## Hf3Rh5 (space group Pbam)
r²SCAN results
imaginary part of the dielectric constant due to interband transitions at 0.5 eV: 45
imaginary part of the dielectric constant due to interband transitions at 0.75 eV: 47
imaginary part of the dielectric constant due to interband transitions at 1 eV: 42
imaginary part of the dielectric constant due to interband transitions at 1.25 eV: 34
imaginary part of the dielectric constant due to interband transitions at 1.5 eV: 29
imaginary part of the dielectric constant due to interband transitions at 2 eV: 25

## BaPt2In2 (space group I4/mmm)
r²SCAN results
imaginary part of the dielectric constant due to interband transitions at 3 eV: 7.7
imaginary part of the dielectric constant due to interband transitions at 5 eV: 5.6

## BaSr2Ag6 (space group P6/mmm)
r²SCAN results
imaginary part of the dielectric constant due to interband transitions at 3 eV: 5.3
imaginary part of the dielectric constant due to interband transitions at 5 eV: 3.5

## Ti9GaAl2 (space group P4/mmm)
r²SCAN results
imaginary part of the dielectric constant due to interband transitions at 3 eV: 15
imaginary part of the dielectric constant due to interband transitions at 5 eV: 8.3

## TiTaRhAu (space group P4mm)
r²SCAN results
imaginary part of the dielectric constant due to interband transitions at 0.5 eV: 63
imaginary part of the dielectric constant due to interband transitions at 0.75 eV: 45
imaginary part of the dielectric constant due to interband transitions at 1 eV: 41
imaginary part of the dielectric constant due to interband transitions at 1.25 eV: 32
imaginary part of the dielectric constant due to interband transitions at 1.5 eV: 26
imaginary part of the dielectric constant due to interband transitions at 2 eV: 21

## ZrAuZn3 (space group P21/m)
r²SCAN results
imaginary part of the dielectric constant due to interband transitions at 3 eV: 15
imaginary part of the dielectric constant due to interband transitions at 5 eV: 10

## CuAuSb4 (space group P21/c)
r²SCAN results
imaginary part of the dielectric constant due to interband transitions at 3 eV: 16
imaginary part of the dielectric constant due to interband transitions at 5 eV: 5.2

## TiAuIn (space group P63/mmc)
r²SCAN results
imaginary part of the dielectric constant due to interband transitions at 0.5 eV: 53
imaginary part of the dielectric constant due to interband transitions at 0.75 eV: 47
imaginary part of the dielectric constant due to interband transitions at 1 eV: 36
imaginary part of the dielectric constant due to interband transitions at 1.25 eV: 26
imaginary part of the dielectric constant due to interband transitions at 1.5 eV: 20
imaginary part of the dielectric constant due to interband transitions at 2 eV: 15

## YCo2AlC (space group Cmcm)
r²SCAN results
imaginary part of the dielectric constant due to interband transitions at 3 eV: 12
imaginary part of the dielectric constant due to interband transitions at 5 eV: 7.3

## Ag2Zn2Al (space group C2/c)
r²SCAN results
imaginary part of the dielectric constant due to interband transitions at 0.5 eV: 22
imaginary part of the dielectric constant due to interband transitions at 0.75 eV: 14
imaginary part of the dielectric constant due to interband transitions at 1 eV: 10
imaginary part of the dielectric constant due to interband transitions at 1.25 eV: 10
imaginary part of the dielectric constant due to interband transitions at 1.5 eV: 16
imaginary part of the dielectric constant due to interband transitions at 2 eV: 28

## Y2Pt4GaGe3 (space group P-4m2)
r²SCAN results
imaginary part of the dielectric constant due to interband transitions at 0.5 eV: 64
imaginary part of the dielectric constant due to interband transitions at 0.75 eV: 38
imaginary part of the dielectric constant due to interband transitions at 1 eV: 27
imaginary part of the dielectric constant due to interband transitions at 1.25 eV: 23
imaginary part of the dielectric constant due to interband transitions at 1.5 eV: 17
imaginary part of the dielectric constant due to interband transitions at 2 eV: 11

## CaPt2InSn (space group P21/m)
r²SCAN results
imaginary part of the dielectric constant due to interband transitions at 3 eV: 7.2
imaginary part of the dielectric constant due to interband transitions at 5 eV: 5.7

## SrMg2Zn2Si2 (space group R-3m)
r²SCAN results
imaginary part of the dielectric constant due to interband transitions at 0.5 eV: 28
imaginary part of the dielectric constant due to interband transitions at 0.75 eV: 25
imaginary part of the dielectric constant due to interband transitions at 1 eV: 21
imaginary part of the dielectric constant due to interband transitions at 1.25 eV: 14
imaginary part of the dielectric constant due to interband transitions at 1.5 eV: 15
imaginary part of the dielectric constant due to interband transitions at 2 eV: 15

## Y4Sb2AsS (space group P2/m)
r2SCAN+rVV10 results
imaginary part of the dielectric constant due to interband transitions at 0.5 eV: 1.9
imaginary part of the dielectric constant due to interband transitions at 0.75 eV: 0.56
imaginary part of the dielectric constant due to interband transitions at 1 eV: 1.8
imaginary part of the dielectric constant due to interband transitions at 1.25 eV: 4.7
imaginary part of the dielectric constant due to interband transitions at 1.5 eV: 6.4
imaginary part of the dielectric constant due to interband transitions at 2 eV: 8.3

## YCoP (space group P63/mmc)
r²SCAN results
imaginary part of the dielectric constant due to interband transitions at 3 eV: 4.6
imaginary part of the dielectric constant due to interband transitions at 5 eV: 9.1

## SrAl2SnSi (space group P3m1)
r²SCAN results
imaginary part of the dielectric constant due to interband transitions at 0.5 eV: 6.0
imaginary part of the dielectric constant due to interband transitions at 0.75 eV: 3.5
imaginary part of the dielectric constant due to interband transitions at 1 eV: 3.7
imaginary part of the dielectric constant due to interband transitions at 1.25 eV: 4.2
imaginary part of the dielectric constant due to interband transitions at 1.5 eV: 4.7
imaginary part of the dielectric constant due to interband transitions at 2 eV: 13

## Ca2Pt4Ge3Sb (space group P-4m2)
r²SCAN results
imaginary part of the dielectric constant due to interband transitions at 3 eV: 6.0
imaginary part of the dielectric constant due to interband transitions at 5 eV: 7.5

## CoBe3 (space group I4/mmm)
r²SCAN results
imaginary part of the dielectric constant due to interband transitions at 3 eV: 16
imaginary part of the dielectric constant due to interband transitions at 5 eV: 8.7

## Hf2NiPd (space group C2/m)
r²SCAN results
imaginary part of the dielectric constant due to interband transitions at 0.5 eV: 73
imaginary part of the dielectric constant due to interband transitions at 0.75 eV: 64
imaginary part of the dielectric constant due to interband transitions at 1 eV: 44
imaginary part of the dielectric constant due to interband transitions at 1.25 eV: 31
imaginary part of the dielectric constant due to interband transitions at 1.5 eV: 25
imaginary part of the dielectric constant due to interband transitions at 2 eV: 19

## La3AgAl3Si2 (space group P-62m)
r²SCAN results
imaginary part of the dielectric constant due to interband transitions at 0.5 eV: 37
imaginary part of the dielectric constant due to interband transitions at 0.75 eV: 31
imaginary part of the dielectric constant due to interband transitions at 1 eV: 39
imaginary part of the dielectric constant due to interband transitions at 1.25 eV: 34
imaginary part of the dielectric constant due to interband transitions at 1.5 eV: 30
imaginary part of the dielectric constant due to interband transitions at 2 eV: 28

## YPt4Zn (space group F-43m)
r²SCAN results
imaginary part of the dielectric constant due to interband transitions at 0.5 eV: 55
imaginary part of the dielectric constant due to interband transitions at 0.75 eV: 51
imaginary part of the dielectric constant due to interband transitions at 1 eV: 49
imaginary part of the dielectric constant due to interband transitions at 1.25 eV: 32
imaginary part of the dielectric constant due to interband transitions at 1.5 eV: 19
imaginary part of the dielectric constant due to interband transitions at 2 eV: 23

## Y6TeSe2S3 (space group C2/m)
r²SCAN results
imaginary part of the dielectric constant due to interband transitions at 3 eV: 2.8
imaginary part of the dielectric constant due to interband transitions at 5 eV: 6.5

## MnPd7P2 (space group I4/mmm)
r²SCAN results
imaginary part of the dielectric constant due to interband transitions at 3 eV: 12
imaginary part of the dielectric constant due to interband transitions at 5 eV: 6.5

## La2CoAl8 (space group P4/mmm)
r²SCAN results
imaginary part of the dielectric constant due to interband transitions at 3 eV: 18
imaginary part of the dielectric constant due to interband transitions at 5 eV: 7.2

## Ta3AlB4 (space group Pmmm)
r²SCAN results
imaginary part of the dielectric constant due to interband transitions at 3 eV: 22
imaginary part of the dielectric constant due to interband transitions at 5 eV: 10

## Mg3Zn7Al2 (space group R-3m)
r²SCAN results
imaginary part of the dielectric constant due to interband transitions at 0.5 eV: 110
imaginary part of the dielectric constant due to interband transitions at 0.75 eV: 93
imaginary part of the dielectric constant due to interband transitions at 1 eV: 95
imaginary part of the dielectric constant due to interband transitions at 1.25 eV: 72
imaginary part of the dielectric constant due to interband transitions at 1.5 eV: 53
imaginary part of the dielectric constant due to interband transitions at 2 eV: 28

## Ag2Zn (space group P-62m)
r²SCAN results
imaginary part of the dielectric constant due to interband transitions at 0.5 eV: 62
imaginary part of the dielectric constant due to interband transitions at 0.75 eV: 46
imaginary part of the dielectric constant due to interband transitions at 1 eV: 29
imaginary part of the dielectric constant due to interband transitions at 1.25 eV: 17
imaginary part of the dielectric constant due to interband transitions at 1.5 eV: 15
imaginary part of the dielectric constant due to interband transitions at 2 eV: 17

## SrMg3 (space group Fm-3m)
r²SCAN results
imaginary part of the dielectric constant due to interband transitions at 3 eV: 5.8
imaginary part of the dielectric constant due to interband transitions at 5 eV: 1.4

## Ni2HfGe (space group Cmcm)
r²SCAN results
imaginary part of the dielectric constant due to interband transitions at 0.5 eV: 32
imaginary part of the dielectric constant due to interband transitions at 0.75 eV: 19
imaginary part of the dielectric constant due to interband transitions at 1 eV: 20
imaginary part of the dielectric constant due to interband transitions at 1.25 eV: 26
imaginary part of the dielectric constant due to interband transitions at 1.5 eV: 30
imaginary part of the dielectric constant due to interband transitions at 2 eV: 22

## Mg2NbB6 (space group P6/mmm)
r²SCAN results
imaginary part of the dielectric constant due to interband transitions at 3 eV: 14
imaginary part of the dielectric constant due to interband transitions at 5 eV: 11

## TaVWMo (space group F-43m)
r²SCAN results
imaginary part of the dielectric constant due to interband transitions at 3 eV: 20
imaginary part of the dielectric constant due to interband transitions at 5 eV: 18

## Ca2Au3Si (space group Pmm2)
r²SCAN results
imaginary part of the dielectric constant due to interband transitions at 0.5 eV: 17
imaginary part of the dielectric constant due to interband transitions at 0.75 eV: 14
imaginary part of the dielectric constant due to interband transitions at 1 eV: 22
imaginary part of the dielectric constant due to interband transitions at 1.25 eV: 28
imaginary part of the dielectric constant due to interband transitions at 1.5 eV: 20
imaginary part of the dielectric constant due to interband transitions at 2 eV: 10